At the transition-state theory on r²SCAN+rVV10 level, methoxo(methyl)bis(methylcyclopentadienyl)hafnium adsorbed on a full inhibitor layer of butylphosphonic acid (bound by BuPO3H2 → PC4H10O3* + ½ H2; 5.4 per nm²) on clean W(110) surface (1.48 nm² slab cell, gas phase at 10 Pa) (remark: not checked against measurements; with estimated vibrations) shows a base-10 logarithm of the equilibrium fractional coverage of the intact adsorbate at 250 °C, without reactions of -9.8.